dissociation of an isolated PtOBr2 molecule into PtOBr and Br⁻ upon capture of a free electron / B2GP-PLYP-D3(BJ)//ωB97X-D3(BJ) (remark: not checked against measurements; a ground state's spin is unsure) / thermochemical threshold energy at 0 K: -1.36 eV